Calculated properties

We ran r2SCAN+rVV10 on orthorhombic SrCaZnSbAs [Cmc2$_1$] and found that its atomic volume is 26.8 Å^3/atom.
We ran r2SCAN on Ti2NbC [C2/m] and found that its RMS atomic displacement (C, a axis, 298 K) is 0.065 angstrom, its square root of the b-axis mean-square displacement of C at 298 K is 0.065 angstrom and its C c-axis RMS displacement at 298 K is 0.080 angstrom.